Computed values

Cs2U2O7 (cesium diuranate) in C2/m, monoclinic was studied in r2SCAN, where its average volume per atom equals 19.9 Å^3/atom.
Within HSE06, PNS2 in C2, monoclinic is found to have a calculated band gap of 2.89 eV.